We ran optB88-vdW//rev-vdW-DF2 on HCHO_ad → CH2_ad + O_ad on TiSi2(021) (C49 phase, Si termination, axes b > c > a) (remark: the same calculation in rev-vdW-DF2 missed its lab check) and found that its E_TS relative to the gas-phase reactant is -1.37 eV.